- Sr2LaBiO6 (R-3): DFT-r2SCAN frequency of the lowest Γ-point optical mode (negative values denote imaginary frequencies) 91.65 cm⁻¹
- Li4CuNI2 (Immm): PBEsol+U frequency of the lowest Γ-point optical mode (negative values denote imaginary frequencies) 55.63 cm⁻¹